Crystal; Symmetry; System; Method; Remark; Result
rock-salt yttrium bismuthide; Fm-3m, #225; (001) surface, 15.6 Å film; DFT-PBEsol; -; "average distance from each atom to its closest neighbor 3.077 Å; extent of the slab's atomic coordinates along the surface normal 12.77 Å; min. internuclear distance 3.018 Å"
orthorhombic WMo3Te8; Pmm2, #25; neutral missing Te atom (v_Te) (site 3 of 4), 24-atom cell, from the pure elements; PET-OMat-S (machine-learned potential); doubtful: it includes the strain energy of another functional's geometry; defect formation energy 2.69 eV
trigonal Ga3NPAs; P3m1, #156; (11-20) surface, 5.6 Å film; DFT-PBE; -; surface energy 0.47 J/m^2
hexagonal Li7Mg; P-6m2, #187; Zn at the Mg position (Zn_Mg), 1 in 6; DFT-PBE; doubtful: it includes the strain energy of another functional's geometry; energy of substitution -0.20 eV
α-NaVO3; C2/c; (001) surface, 11.1 Å film; DFT-PBEsol; -; "average distance from each atom to its closest neighbor 1.812 Å; extent of the slab's atomic coordinates along the surface normal 9.950 Å; min. internuclear distance 1.625 Å"
cubic V2CoNi3Sn2; Pn-3m, #224; -; DFT-PBE; doubtful: the cell and its end members may not have kept one structure; ΔH_mix relative to VCo2Sn (Fm-3m) and VNi2Sn (Fm-3m) 17.64 meV per atom
NbWS4; P-6m2; P substituting for S (next to 3 W), 1 in 16; PBE+D3(BJ); -; "cell parameter a 3.234 Å; c-axis length 11.87 Å; mean dopant-site bond length (CN = 3) 2.429 Å; relative change in volume per atom -0.391 %"
ZrPtSi2; Pmma; neutral Zr vacancy, 32-atom cell; DFT-PBE; -; electronic density of states near the Fermi level (within about 0.4 eV) 0.480 states/eV per atom
orthorhombic Al4NAs2P; Pmm2, #25; -; TPSS; -; calculated band gap 0.87 eV
BiSbTe3; R3m; -; PBE+D3(BJ); -; atomic volume 32.3 Å³ per atom
rhombohedral Al7AsSb6; R3m, #160; neutral missing Al atom (v_Al) (site 2 of 7), 42-atom cell; DFT (LDA); -; "calculated max. energy gap near EF 0.923 eV; calculated gap between the highest occupied and lowest unoccupied levels 0.000 eV"
hexagonal H4PF; P63mc, #186; O at the F position (O_F), 1 in 6; DFT-PBEsol; -; "M_tot per cell 1 Bohr magnetons; highest spin moment of any atom 0.095 Bohr magnetons"
monoclinic InGa3As3Sb; Cm, #8; (010) surface, 10.4 Å film; TPSS; -; IP 4.81 eV
CrNiTe2; -; slab model of the (11-20) surface, about 8 Å thick; DFT-PBEsol; -; magnetization M 0.69 μB/atom
Hf3Zr2N5; C2/m; neutral Hf-on-Zr antisite, 30-atom cell; DFT-PBEsol; -; electronic density of states near the Fermi level (within about 0.4 eV) 0.313 states/eV per atom
ruthenium (Ru); -; slab model of the (001) surface, about 10 Å thick, with Mo for the outermost Ru; DFT (LDA); -; electronic density of states near the Fermi level (within about 0.2 eV) 1.227 states/eV per atom
trigonal Co2AlSi2; P-3m1, #164; (11-20) surface, 7.8 Å film; DFT-PBE; -; work function φ 4.71 eV
cubic SrTiO3; Pm-3m; Mg substituting for Sr, 1 in 7; DFT-PBEsol; -; "cell parameter a 3.880 Å; mean dopant-site bond length (CN = 12) 2.714 Å; relative change in volume per atom -0.986 %"
orthorhombic ScTaGe4; F222, #22; (110) surface, 4.4 Å film; DFT (r2SCAN); -; work function φ 3.87 eV
orthorhombic YAl2N3; Cmc21, #36; -; DFT-PBEsol; -; "calculated max. energy gap near EF 2.188 eV; calculated gap between the highest occupied and lowest unoccupied levels 2.188 eV"
Al2InGa3Sb6; Cm; -; PET-MAD-S 1.6+D3(BJ) (machine-learned potential); without LO-TO splitting; highest Γ-point phonon frequency 318 1/cm
monoclinic InAlAsSb; Pm, #6; -; DFT-PBE; -; Debye temperature from elastic wave velocities 250.2 K
tetragonal Y2ScInN4; I-4m2, #119; (100) surface, 12.0 Å film; PBE0+D3(BJ); -; calculated band gap 2.79 eV
monoclinic In2GaAlP4; Pm, #6; -; PET-OMAD-S (machine-learned potential); -; ΔH_mix relative to In3AlP4 (Amm2) and Ga3AlP4 (Amm2) 19.00 meV per atom